Calculated properties

Calculations on antipolar orthorhombic (Pbca) Hf0.5Zr0.5O2 with Ga on 6.25% of the cation sites and compensating vacancies on 1.56% of the O sites (clamped to the polar phase's (001) plane at +3% biaxial strain, in its own lowest orientation, one quasi-random Hf15Zr15Ga2O63 cell) with LDA (remark: not checked against measurements) yield a total energy minus that of the monoclinic film of 84.8 meV per formula unit.